DFT results

H interstitial defect in a low-density amorphous InGaZnO4 network (5.24 g cm⁻³) (sample #8 (168 atoms), Fermi level at the CBM, relative to ½H2) was studied in HSE06 (relaxed in HSE06) (remark: a learned potential made the glass; the activation energy is too high, to judge by measurements), where its combined formation (lowest) and long-range migration energy, E_f + E_b, in the +1 charge state equals 0.57 eV.